formula; symmetry; system; method; result
silver cadmium aluminum selenide (AgCd2AlSe4); I-42m; -; DFT-HSE06; volume per atom 26.9 A^3/atom
NbPt2Cu intermetallic; Pmmn; -; DFT-r2SCAN; volume per atom 14.9 A^3/atom
(010) iron titanium trioxide surface; P-1; on: cation; r2SCAN+U; NH3 adsorption energy at a metal or metalloid cation site -1.33 eV
radium strontium titanium oxide (RaSr3Ti4O12); Im-3m; -; r2SCAN+rVV10; "rigidity modulus 120 GPa; elastic modulus 297 GPa"